Simulation summary

crystal & space group & system & theory & volume per atom [A^3/atom] \\
\hline
RaAgSF & P4/nmm & -1.5% uniaxial strain along [001] & PET-MAD-S 1.6 (machine-learned potential) & 23.0 \\
InGaNSb & P3m1 & at 3 GPa & PBEsol & 19.0 \\